Calculated properties

Within r2SCAN meta-GGA, layered hexagonal GaN co-doped with 25 cat% Ca and 25 cat% Hf, held flat (unstressed, disorder represented by a single Ga24Ca12Hf12N48 quasirandom cell) (remark: not checked against measurements) is found to have an energy difference from the wurtzite phase, E − E_wurtzite of 139.5 meV per formula unit.

Within HSE06 on r²SCAN+rVV10 geometries, zinc blende AlN with Ca on 12.5% of the cation sites and Ge on 12.5% of the cation sites (stress-free, one quasi-random Al36Ca6Ge6N48 cell) (remark: not checked against measurements) is found to have an energy difference from the wurtzite phase, E − E_wurtzite of 34.7 meV per formula unit.

Within r²SCAN+rVV10, Gd-doped layered hexagonal AlN (4.17% of cation sites, layers held flat) (unstressed, disorder represented by a single Al46Gd2N48 quasirandom cell) (remark: not checked against measurements) is found to have an energy difference from the wurtzite phase, E − E_wurtzite of 233.7 meV per formula unit.

nonpolar layered hexagonal Al0.67Sc0.33N in which the layers are held flat, beryllium substitutes for 18.8% of the cations and 6.25% of the nitrogen sites are left empty to compensate (unstressed, disorder represented by a single Al23Sc16Be9N45 quasirandom cell) was studied in DFT-LDA (remark: not checked against measurements), where its energy difference from the wurtzite phase, E − E_wurtzite equals 42.5 meV per formula unit.